DFT results

DFT (PBE) gives HoMn12C6 (R-3m) an average volume per atom of 9.8 Å^3/atom.